We ran PBEsol on a (100)-oriented surface of Ag₂CdGeS₄ (I-42m, #121) (11.2 Å thick film) and found that its surface energy per unit area is 0.65 J/m². When a neutral Al vacancy in AlBiO₄ (Cmmm, #65) (pure-element reservoirs, 24-atom supercell) is calculated with MACE-MPA-0 (machine-learned potential), the formation enthalpy is 11.56 eV. We ran HSE06 on a (10-10)-oriented surface of Cd₆SSe₅ (P31m, #157) (12.8 Å thick film) and found that its calculated bandgap is 2.22 eV. When a (10-11)-oriented surface of Nb₃W₂Mo₂ (R-3m, #166) (11.5 Å thick film) is calculated with r2SCAN, the workfunction is 4.08 eV. We ran r2SCAN on KCO₂H (Cmcm, #63) and found that its calculated minimum direct energy gap is 4.791 eV. We ran r2SCAN on Si substituting for Al in La3TiAlS7 (P63) (1 in 4) and found that its substitution energy E_sub is 2.06 eV. We ran r2SCAN on Mn substituting for Sn in Sr₂SnO₄ (Cmce, #64) (substituted fraction x = 1/4) and found that its net spin magnetisation per cell is 3 Bohr magnetons and its maximum site-projected spin moment is 2.651 Bohr magnetons. We ran r2SCAN on Mg₄Hg₄SeSTe₆ (Cm, #8) and found that its V/N is 32.6 Å^3/atom.